| crystal | space group | case | functional | remark | result |
|---|---|---|---|---|---|
| NiTi₄Zr₃Si₈ | Pm, #6 | neutral Ni interstitial, supercell of 32 atoms | SCAN+rVV10 | doubtful: the average over energy may be far from the value at the Fermi level itself, and can even change the other way | density of states within about 0.4 eV of the Fermi energy 0.415 states/eV per atom |
| SnVGe | P3₂12, #153 | - | HSE06 | - | density of states within about 0.4 eV of the Fermi energy 0.207 states/eV per atom; spin polarisation of the electronic states near the Fermi level -63.84 %; shear modulus (VRH average) 74.88 GPa; Hill Young's modulus E_H 185.6 GPa; maximum zone-centre phonon frequency ω_max of the modelled cell 252.2 cm⁻¹; largest on-site spin moment 1.299 Bohr magnetons |